First-principles data

compound & symmetry & theory & theoretical offset of the absorption onset above the band gap [eV] & absorption threshold for vertical transitions at α = 10 μm⁻¹ [eV] & α at 589 nm (direct transitions only) [per μm] & photovoltaic efficiency limit of a 0.5 μm film from direct optical transitions [%] \\
\hline
ordered CdTe$_{0.5}$S$_{0.5}$ & R3m, No. 160 & r2SCAN+rVV10 shifted to the HSE06 gap & 0.05 & 3.23 & 3.7 & 24.8 \\
ordered Ba$_{0.2}$Sr$_{0.8}$Te & I4/mmm, No. 139 & r2SCAN+rVV10 shifted to the HSE06 gap & 0.60 & 3.23 & 0.00 & 6.8 \\